Computed values

1. AgSnAsTe3 in P2_1/m, monoclinic: r²SCAN+rVV10 energy above hull 70 meV/atom, cohesive energy 2.94 eV/atom, density 6.70 g/cm³, formation energy with spin-orbit coupling -0.064 eV/atom
2. K4BaU3O12 in Im-3m, cubic: r2SCAN nearest neighbours (U–O) 1.91 Å, nearest neighbours (Ba–O) 2.51 Å, nearest neighbours (K–O) 3.12 Å
3. V2Pt9In in P4/mmm: r2SCAN field gradient Vzz (V) -3.34 ×10²¹ V/m², field gradient's asymmetry (V) 0.00, quadrupole coupling size (V) 4.20 MHz, highest NQR line (V) 0.900 MHz, field gradient Vzz (In) 3.10 ×10²¹ V/m², field gradient's asymmetry (In) 0.00
4. BaSr7Ti8O24 in Pm-3m, cubic: r²SCAN shifted to the HSE06 gap refractive index at long wavelengths 2.24, electronic permittivity 5.01, refractive index at 589 nm 2.33, Abbe number 18, onset of direct absorption at 1 per μm 3.66 eV, calculated onset above band gap 0.34 eV
5. Ca3Ga2As4 in Pnnm, orthorhombic: r2SCAN electron mass (along c) 0.11 m_e, electron mass (along a) 0.17 m_e, electron mass (along b) 0.27 m_e
6. MgNpBr6 in C2/m: r²SCAN+rVV10 sizes of spin moments (with spin-orbit coupling, Np) 2.81 μB
7. Ra2CaPaO6 in C2/m: HSE06 calculated gap of one spin 5.60 eV
8. Sc6Ag5Au in Cmmm, orthorhombic: r2SCAN wavelength (dip in reflectance) 530 nm, reflectance (dip in reflectance) 30 %
9. Y6SbS5 in C2/m, monoclinic: r2SCAN elastic constant (C44) 71.2 GPa, elastic constant (C55) 72.5 GPa, elastic constant (C66) 50.7 GPa, elastic constant (C15) -29.9 GPa, elastic constant (C25) 29.6 GPa, elastic constant (C35) 0.3 GPa
10. Fr4KLiGa2F12 in R-3m, rhombohedral: r2SCAN energy of formation -3.06 eV per atom
11. CaAl2Se4 in Cccm: r²SCAN+rVV10 mean Bader basin volume (Ca) 15.0 Å³, mean Bader basin volume (Al) 5.9 Å³, mean Bader basin volume (Se) 36.5 Å³
12. Ba2Al7Sn in P-4m2, tetragonal: r2SCAN permittivity at 633 nm (ε1) 0.79, permittivity at 633 nm (ε2) 31
13. LiScPu2S4 in P2/m, monoclinic: HSE06 calculated band gap 0.00 eV
14. Li3Mn2PaSe6 in C2/m, monoclinic: r²SCAN shifted to the HSE06 gap calculated onset above band gap 0.26 eV, onset of direct absorption at 10 per μm 2.62 eV, direct absorption at 589 nm 0.00 per μm, efficiency of an ideal solar cell 0.5 μm thick by direct absorption 13.2 %
15. La5Au in Cm, monoclinic: r2SCAN energy of formation -0.27 eV per atom
16. Tl2PuBrCl4 in R-3m, rhombohedral: r²SCAN+rVV10 hole mass (in the ab plane) 3.5 m_e